DFT-PBE gives the Ag-Pd-Sn compound AgPdSn2 (P-3m1) a formation energy per atom of -0.24 eV per atom.

RPBE+D3 gives the strontium calcium nitride Sr2CaN2 (I4/mmm) a computed energy gap of 0.00 eV.